Computed values

compound	symmetry	system	method	result
In4PAs2Sb	Amm2	-0.8% uniaxial strain along [010]	DFT-r2SCAN	computed energy band gap 0.00 eV
Pt2S2SeTe	P3m1, no. 156	-	rVV10	density 8.368 g/cm3; average distance from each atom to its closest neighbor 2.575 Å; lattice parameter a 3.658 Å; lattice parameter c 22.63 Å; avg. NN distance at the Pt site (6 neighbors) 2.595 Å